Simulation summary

crystal & symmetry & system & theory & remark & E$_{f}$ [eV] \\
\hline
Cd2ZnS2Se & Cm & neutral S vacancy (next to 4 Cd), 24-atom cell, from the pure elements & PET-OMAD-S+D3(BJ) (machine-learned potential) & - & 2.36 \\
Ba$_{3}$Mg$_{4}$Au$_{4}$ & Immm, no. 71 & neutral missing barium atom (14-fold site), 33 atoms per supercell, pure elements as reference & PET-MAD-S 1.6 (machine-learned potential) & - & 2.85 \\
Pb4Sn2Se5Te & P3m1 & neutral Pb vacancy (site 2 of 4), 36-atom cell, from the pure elements & r²SCAN & - & 1.66 \\
Cs$_{4}$ClI$_{3}$ & Cmmm, no. 65 & neutral native chlorine interstitial, 32 atoms per supercell, pure elements as reference & GGA-PBEsol & - & 0.25 \\
Pt4PdS8 & R-3m & neutral S vacancy (3-fold site), 26-atom cell, from the pure elements & PET-OMAD-S (machine-learned potential) & - & 1.98 \\
In7GaSb8 & Pmm2 & neutral Sb vacancy (site 2 of 6), 32-atom cell, from the pure elements & WC & doubtful: it includes the strain energy of another functional's geometry & 2.13 \\
HfNi2B2 & I4/mmm & neutral Ni-on-B antisite, 25-atom cell, from the pure elements & GGA-PBEsol & - & 1.90 \\
SrRh$_{2}$Ga$_{2}$ & I4/mmm, no. 139 & neutral nitrogen interstitial defect, 25 atoms per supercell, pure elements as reference & TM & doubtful: it includes the strain energy of another functional's geometry & 0.59 \\
NbWMo$_{14}$ & P4/mmm, no. 123 & neutral niobium antisite on the molybdenum site (site 2 of 5), 32 atoms per supercell, pure elements as reference & r2SCAN+SOC & doubtful: it includes the strain energy of another functional's geometry & -0.45 \\
Ti2MnIr2NiAl2 & P-4m2 & neutral Mn-on-Ir antisite (site 2 of 2), 32-atom cell, from the pure elements & LDA & doubtful: it includes the strain energy of another functional's geometry & 1.89 \\
Sc$_{3}$SiSe$_{2}$ & C2/c, no. 15 & neutral missing scandium atom (site 2 of 2), 36 atoms per supercell, pure elements as reference & PET-OMAD-S (machine-learned potential) & - & 3.20 \\
Ba3YSb3 & C2/c & neutral Sb vacancy (next to 2 Y), 28-atom cell, from the pure elements & r2SCAN+SOC & doubtful: it includes the strain energy of another functional's geometry & 3.90 \\
Ir$_{3}$B$_{2}$ & Fdd2, no. 43 & neutral helium interstitial defect, 30-site supercell, μ_Ir at the Ir-rich limit & MS0 & doubtful: it includes the strain energy of another functional's geometry & 3.83 \\
MgLa14Bi & P4/mmm & neutral La vacancy (site 4 of 5), 32-atom cell, from the pure elements & GGA-PBEsol & - & 1.63 \\
Hf$_{5}$Cu$_{3}$ & P4/mmm, no. 123 & neutral nitrogen interstitial defect, 32-site supercell, μ_Hf at the Hf-rich limit & N12 & doubtful: it includes the strain energy of another functional's geometry & -2.21 \\
V$_{2}$TaNb$_{2}$C$_{5}$ & C2/m, no. 12 & neutral missing carbon atom (next to 2 Nb and 4 V), 30 atoms per supercell, pure elements as reference & HSE & doubtful: it includes the strain energy of another functional's geometry & -0.39 \\
Pd5Al3 & P63/mcm & neutral Pd vacancy (15-fold site), 32-atom cell, Al-rich & MACE-MPA-0 (machine-learned potential) & - & 0.48 \\
Sc6Ir5Pt & Cmmm & neutral Sc vacancy (next to 7 Ir, 1 Pt and 6 Sc), 36-atom cell, from the pure elements & GGA-PBEsol & doubtful & 3.82 \\
Cs2PtCl2Br2 & Pmm2 & neutral Cl vacancy, 28-atom cell, from the pure elements & WC & doubtful: it includes the strain energy of another functional's geometry & 3.17 \\
Hf$_{4}$BC$_{3}$ & Pm-3m, no. 221 & neutral native carbon interstitial, 32 atoms per supercell, pure elements as reference & GGA-PBEsol & - & 0.73 \\
Na2WO4 & Fd-3m & neutral Na vacancy, 28-atom cell, from the pure elements & TPSS & doubtful: it includes the strain energy of another functional's geometry & 5.10 \\
Cu$_{2}$Ti$_{3}$O$_{8}$ & C2/m, no. 12 & neutral missing titanium atom (site 2 of 2), 26 atoms per supercell, pure elements as reference & GAM & not the ground state; doubtful: it includes the strain energy of another functional's geometry & 11.50 \\
AlB4N5 & Imm2 & neutral Al vacancy, 50-atom cell, from the pure elements & r²SCAN & - & 6.08 \\
Ti$_{7}$CN$_{6}$ & C2/m, no. 12 & neutral missing titanium atom (site 1 of 4), 42 atoms per supercell, pure elements as reference & r²SCAN & - & 4.30 \\